First-principles data

PET-MAD-S 1.6 (machine-learned potential) run on PdS₂I₆ [#2] (remark: doubtful: it includes the strain energy of another functional's geometry) finished: formation energy per atom = -0.2 eV atom⁻¹
PBEsol run on BaSrPt₂Sn₆ [#38] finished: formation energy per atom = -0.7 eV atom⁻¹
PET-OMAD-S+D3(BJ) (machine-learned potential) run on In2GaAlAs4 [R3m] finished: formation energy per atom = -0.2 eV atom⁻¹
r²SCAN-L run on FePSe₄ [#12] (remark: doubtful: it includes the strain energy of another functional's geometry) finished: formation energy per atom = -0.2 eV atom⁻¹